First-principles data

We ran DFT-r2SCAN on the (101̄1) Ta₄Ni₃ surface (space group P6/mmm, no. 191) (no spin) and found that its work function is 3.70 eV.
We ran DFT-r2SCAN on the (112̄0) Sc₃Rh₄Zn surface (space group R3̄m, no. 166) and found that its work function is 4.10 eV.